Simulation summary

optB88-vdW//r2SCAN+rVV10 predicts that the reaction O-H* + HfCp(NMe2)3 → O-Hf(NMe2)3* + CpH (HfCp(NMe2)3 = (cyclopentadienyl)tris(dimethylamido)hafnium) on hydroxylated monoclinic HfO2(-111), with 2.3 terminal OH and 2.3 bridging OH per nm² (1.31 nm² cell) (remark: not checked against measurements) has a ΔEr for non-interacting reactants going to non-interacting products of -1.68 eV.
r2SCAN+rVV10 predicts that the reaction Mo(NtBu)2(NMe2)* + H2 → MoH(NtBu)(NHtBu)(NMe2)* on amorphous MoO3 with 4.1 OH per nm² (a model of molybdenum's native oxide), carrying the product of O-H* + Mo(NtBu)2(NMe2)2 → O-Mo(NtBu)2(NMe2)* + HNMe2 (cell footprint 1.46 nm²) (remark: not checked against measurements; one patch of a glass that a learned potential made) has a reaction energy from the separated reactants to the adsorbed products of -0.44 eV.
rev-vdW-DF2//r2SCAN+rVV10 gives the reaction AlEt3 → C6H14Al* + H* (by C-H scission; AlEt3 = triethylaluminium) at a full inhibitor layer of aniline (bound by aniline → C6H6N* + ½ H2; 2.7 per nm²) on bare W(110) (1.48 nm² cell) (remark: not checked against measurements; the inhibitors move aside, over an unknown barrier) a reaction energy from the separated reactants to the adsorbed products of -0.66 eV.
ωB97M-V//r2SCAN+rVV10 predicts that the reaction [C4H10O3P]* + Ru(tmm)(CO)3 → [C4H10O3P]Ru(tmm)(CO)2* + CO (Ru(tmm)(CO)3 = tricarbonyl(trimethylenemethane)ruthenium) at a full inhibitor layer of butylphosphonic acid (bound by BuPO3H2 + OH* → PC4H10O3* + H2O; 4.7 per nm²) on OH-terminated amorphous Ta2O5 (4.7 OH nm⁻²) (cell footprint 1.27 nm²) (remark: not checked against measurements; one patch of a glass that a learned potential made; the slab has a lower form) has a reaction energy from the separated reactants to the adsorbed products of 1.77 eV.
optB88-vdW//r2SCAN+rVV10 gives the reaction MoCl5 → MoCl4* + Cl* at a full inhibitor layer of trimethoxy(propyl)silane (bound by Si(nPr)(OMe)3 + H* → SiC5H13O2* + CH4O; 2.0 per nm²), less one molecule per cell, on model native oxide of W: a-WO3, 4.1 OH nm⁻² (cell footprint 1.46 nm²) (remark: not checked against measurements; in the adsorbed product the ligand only bridges to the surface; one patch of a glass that a learned potential made) a reaction energy from the separated reactants to the adsorbed products of -0.88 eV.
optB88-vdW//r2SCAN+rVV10 predicts that the reaction RuCpEt(CO)2 → Ru(C5H5)Et(CO)* + CO* (RuCpEt(CO)2 = dicarbonyl(cyclopentadienyl)(ethyl)ruthenium) at a full inhibitor layer of butanethiol (bound by BuSH → C4H9S* + ½ H2; 5.6 per nm²), less one molecule per cell, on clean (100)-oriented TiN surface (cell footprint 1.78 nm²) (remark: not checked against measurements; the inhibitors move aside, over an unknown barrier; the reference layer relaxed to a lower form) has a reaction energy from the separated reactants to the adsorbed products of 1.57 eV.
optB88-vdW//r2SCAN+rVV10 gives the reaction [C6H6N]* + MoO2Cl2 → Cl* + [C6H6N]MoO2Cl at a full inhibitor layer of aniline (bound by aniline + OH* → C6H6N* + H2O; 3.6 per nm²), less one molecule per cell, on wurtzite-structure (B4) CoO(0001) with 5.7 bridging OH per nm², standing in for the native oxide of cobalt (cell footprint 1.40 nm²) (remark: not checked against measurements; other bonds change too; this method nearly closes the oxide's gap) a ΔEr for non-interacting reactants going to non-interacting products of 0.00 eV.
rev-vdW-DF2//r2SCAN+rVV10 gives the reaction [C2H5S]* + Ru(tmm)(CO)3 → [C2H5S]Ru(tmm)(CO)2* + CO (Ru(tmm)(CO)3 = tricarbonyl(trimethylenemethane)ruthenium) at a full inhibitor layer of diethyl sulfide (bound by Et2S → C2H5S* + C2H5*; 2.5 per nm²) on Ru(0001) (clean surface) (cell footprint 1.57 nm²) (remark: not checked against measurements) a reaction energy from the separated reactants to the adsorbed products of -0.19 eV.
rev-vdW-DF2//r2SCAN+rVV10 predicts that the reaction Hf(NMe2)4 → Hf(NMe2)3* + NMe2* (Hf(NMe2)4 = tetrakis(dimethylamido)hafnium) at a full inhibitor layer of ethanol (bound by EtOH → C2H5O* + H*; 5.1 per nm²), less one molecule per cell, on pristine C54-TiSi2(001) (cell footprint 1.57 nm²) (remark: not checked against measurements; the slab has a lower form) has a reaction energy from the separated reactants to the adsorbed products of 0.63 eV.
rev-vdW-DF2//r2SCAN+rVV10 predicts that the reaction Hf(NEtMe)4 → C12H31HfN4* + H* (by C-H scission; Hf(NEtMe)4 = tetrakis(ethylmethylamido)hafnium) on bare WC(0001), ending in W (0.88 nm² cell) (remark: not checked against measurements) has an energy change from isolated reactants to adsorbed products, surface annealed of -4.18 eV.
rev-vdW-DF2//r2SCAN+rVV10 predicts that the reaction HfCp2Me2 → HfC11H13* + CH3* (HfCp2Me2 = bis(cyclopentadienyl)dimethylhafnium) at a full inhibitor layer of 3-hexyne (bound by hexyne → C6H9* + ½ H2; 2.7 per nm²) on Cu(111) (clean surface) (cell footprint 1.48 nm²) (remark: not checked against measurements; a surface atom is drawn up, over an unknown barrier) has a reaction energy from the separated reactants to the adsorbed products of 2.56 eV.
rev-vdW-DF2//r2SCAN+rVV10 predicts that the reaction N-H* + MoCp2H2 → N-MoH(C5H5)2* + H2 (MoCp2H2 = bis(cyclopentadienyl)dihydridomolybdenum) at a full inhibitor layer of acetic acid (bound by AcOH + NH2* → C2H3O2* + NH3; 4.3 per nm²), less one molecule per cell, on amorphous Si3N4 surface with 4.3 NH2 nm⁻² and 4.3 NH nm⁻² (cell footprint 1.16 nm²) (remark: not checked against measurements; its edge-sharing tetrahedra may be unusually reactive; one patch of a glass that a learned potential made; the slab has a lower form) has a reaction energy from the separated reactants to the adsorbed products of 0.89 eV and a ΔEr for non-interacting reactants going to non-interacting products of 0.97 eV.